triclinic Ga4Al2As3P3 (P1, #1) by GFN1-xTB (tight binding) -> vL (polycrystal) 5.176 km s⁻¹, shear sound speed (polycrystalline) 2.926 km s⁻¹, Debye temperature ΘD from the average sound velocity 343.2 K
rhombohedral Ga2AlInO6 (R3, #146) by DFT (PBEsol) -> vL (polycrystal) 7.238 km s⁻¹, shear sound speed (polycrystalline) 3.871 km s⁻¹, Debye temperature ΘD from the average sound velocity 596.3 K